First-principles data

Cr4GaAlC2 [No. 187], +1% biaxial strain in the (0001) plane
functional: PBE
electronic density of states near the Fermi level (within about 0.2 eV): 0.876 states/eV per atom
total energy per atom referenced to zero strain: 2.419 meV/atom
mean in-plane normal stress in the tension-positive convention: 3.366 GPa

NaAlGa [No. 129]
functional: PBEsol
remark: doubtful
electronic density of states near the Fermi level (within about 0.2 eV): 0.376 states/eV per atom

B2 RuTa [No. 221]
functional: revPBE
electronic density of states near the Fermi level (within about 0.2 eV): 1.484 states/eV per atom
Fermi velocity averaged over the Fermi surface: 3.500 10⁵ m/s

TiLi2Al [No. 225]
functional: PBE+SOC
electronic density of states near the Fermi level (within about 0.2 eV): 0.573 states/eV per atom
Fermi velocity averaged over the Fermi surface: 3.368 10⁵ m/s

TiSi [Cmmm]
functional: PW91
electronic density of states near the Fermi level (within about 0.2 eV): 0.595 states/eV per atom

PC2N [No. 17]
functional: PBEsol
electronic density of states near the Fermi level (within about 0.2 eV): 0.064 states/eV per atom

TiMoC2 [No. 166]
functional: PBEsol
electronic density of states near the Fermi level (within about 0.2 eV): 0.325 states/eV per atom
Fermi velocity averaged over the Fermi surface: 5.374 10⁵ m/s

CuIn [P4/mmm], started as P4/mmm
functional: WC
electronic density of states near the Fermi level (within about 0.2 eV): 0.342 states/eV per atom
Fermi velocity averaged over the Fermi surface: 11.08 10⁵ m/s